First-principles data

| Compound | Space group | System | Functional | Remark | Result |
|---|---|---|---|---|---|
| rhombohedral ScAlCO | R-3m | - | G0W0 from r2SCAN | - | theoretical direct QP gap (G₀W₀+SOC) 2.85 eV; theoretical offset of the smallest direct gap above the band gap in G0W0 with SOC 1.31 eV |
| monoclinic AgAu(CN)4 (silver tetracyanoaurate) | P2/c | - | DFT-r2SCAN | - | theoretical band gap 2.91 eV |
| trigonal ScGeTe3 | P-31m | - | DFT-HSE06 | - | theoretical band gap 1.01 eV |
| tetragonal Ba2AuScO4 | P4/mmm | - | derived from a search for surface states (r2SCAN) | may differ on a face or cut of like energy | surface-to-bulk band gap ratio (semilocal DFT) 75 % |
| monoclinic Ag2CdSiTe3Se | Cm | neutral silver monovacancy, Ag-rich growth conditions | r2SCAN+rVV10 | - | defect formation enthalpy ΔHf 0.18 eV |
| monoclinic MoCo23Rh24As24 | Pm | - | DFT-r2SCAN | the magnetic order is undecided | magnetic moment per atom 0.27 μ_B/atom |
| body-centered tetragonal protactinium | - | - | DFT-r2SCAN | - | elastic shear modulus 47 GPa; elastic modulus 121 GPa |
| tetragonal ordered AgIn0.5Al0.5Te2 | I-4 | - | HSE06+D3 | - | theoretical band gap 1.68 eV |
| tetragonal Hf3Si2 | P4/mbm | (211)-oriented surface | DFT-PBEsol | - | surface energy per unit area 2.21 J m⁻² |
| CaCu3MnRu3O12 | R-3 | (10-11) surface | DFT-r2SCAN | on the first side of (10−11), with the saddle 0.91 eV below the gas | energy barrier for dissociating gaseous H2O on the surface (r²SCAN) 0.00 eV |
| cubic CePdBi | F-43m | (100)-oriented surface | r2SCAN+rVV10 | - | surface energy per unit area 1.07 J m⁻² |
| cubic LaCu3O4 | Pm-3n | (110)-oriented surface | RPBE | - | E_ads(O) from RPBE 2.12 eV; energy of adsorption of OH (GGA-RPBE) 0.57 eV; relative adsorption energy Ead(O) − Ead(OH) at the RPBE level 1.55 eV |
| triclinic Gd3BiMo6O24 | P1 | - | DFT-HSE06 | - | bandgap calculated with spin–orbit coupling (SOC) 4.00 eV |
| monoclinic MgZn2Te3 | Cc | copper at an interstitial site | r2SCAN+rVV10 | may include the filling of a band | binding energy (BE) of one additional Cu atom -2.49 eV |
| monoclinic ordered Hf1.5Zr0.5N | C2/m | species: N2 | DFT-r2SCAN | - | mean ΔE for complete N2 loss 8.15 eV per molecule; total releasable N2 content by weight 4.3 % |
| rhombohedral Zn2SnO4 (zinc orthostannate) | R-3 | (21-31)-oriented surface | DFT-r2SCAN | perhaps lowered by a distortion | surface energy per unit area 1.15 J m⁻² |
| triclinic Sr11LaFe6Mo6O36 | P1 | - | r2SCAN+U | - | heat of formation -2.58 eV/atom |
| aluminate sodalite Ca4Al6O12Te | - | (111)-oriented surface | DFT-r2SCAN | may be polar | surface energy per unit area 1.41 J m⁻² |
| CuCdAsO4 | Cmcm | - | DFT-r2SCAN | - | heat of formation -1.18 eV/atom |
| tetragonal Sc10Pb4C3 | I4/mmm | - | DFT-r2SCAN | - | particle elongation (Gibbs–Wulff construction) 1; Wulff shape flatness 2.01; relative area of the most exposed facet family in the Wulff construction 52 %; weighted surface energy γ̄ (Wulff shape) 0.969 J m⁻²; formation energy at a particle size of 5 nm -0.612 eV/atom; Wulff shape sphericity Ψ 0.79 |
| Rb2PtAs2 | Cmcm | - | r2SCAN+rVV10 | - | magnetic moment per atom 0.00 μ_B/atom |
| c-zirconium(IV) nitride | I-43d | hydrogen at an interstitial site | DFT-r2SCAN | - | ΔM_tot of the cell on adding one H atom 0.00 μB |
| tetragonal Sr2Cu2ZnO2S2 | I4/mmm | - | DFT-r2SCAN | - | volume 15.7 Å³/atom |
| Ta2Rh5Ge | Pbam | - | revTPSS | - | magnetic moment per atom 0.00 μ_B/atom |